First-principles data

compound  space group  system  functional  remark  ¹⁷⁷Hf Fermi contact hyperfine interaction [MHz]  ¹⁷⁷Hf dipolar HFC A$_{dip}$ (A∥ = A$_{iso}$ + 2A_dip) [MHz]
monoclinic HfO$_{2}$  #14  complex of an Y dopant on a Hf site and a Mg dopant on a Hf site, charge 0, spin 1/2, about C1 symmetry, nucleus: Hf with 7 O at 2.05 to 2.29 Å, 2.29 Å from the atom with the most spin  HSE06 hybrid DFT  the isotropic part lacks core polarization  -7.69  0.33